First-principles data

When PrRhAs [I41md] is calculated with DFT (r2SCAN) (remark: 4f moments left out), the magnetic moment is 0.00 μB/atom.
When YScGe2 [Amm2, #38] is calculated with DFT (r2SCAN), the magnetic moment is 0.00 μB/atom.
When AgThTeF3 [R3m] is calculated with DFT (r2SCAN), the magnetic moment is 0.00 μB/atom.
We ran r2SCAN+rVV10 on K8Li5Be7AlF30 [Pmm2, #25] and found that its magnetic moment is 0.00 μB/atom.